## Pb(111) (Fm-3m)/SrS(100) (Fm-3m) stack
r2SCAN+rVV10 results
shortest distance across: 3.07 Å
interface dipole: 0.961 eV

## TiN(100) (Fm-3m)/BaO(100) (Fm-3m) stack
r2SCAN+rVV10 results
shortest distance across: 1.95 Å
interface dipole: 1.97 eV